Calculated properties

compound  symmetry  functional  average volume per atom [A^3/atom]
BaSrBi<sub>2</sub>O<sub>6</sub>  Cm, monoclinic  r2SCAN meta-GGA  16.2
In<sub>2</sub>Ga<sub>2</sub>Se<sub>3</sub>Te  Pm, monoclinic  r²SCAN+D3(BJ)  28.6